compound & space group & case & method & remark & result \\
\hline
HfTaTi4 & C2/m & - & DFT-PBEsol & - & volume 18 Å³ per atom \\
Mn$_{2}$OSe & P3m1, #156 & under 1 GPa pressure & DFT-r2SCAN & doubtful & minimum optical phonon frequency ω$_{min}$ at the Γ point (imaginary modes negative) 53.60 1/cm \\
Cu$_{2}$ScYO$_{2}$Se$_{2}$ & P4mm, #99 & - & TASK & - & m$_{e}$* 2.00 m_0 \\
Al$_{5}$C$_{3}$N & P6$_{3}$mc, #186 & +2% (0001) biaxial strain & DFT-PBEsol & - & static dielectric constant κ 17 \\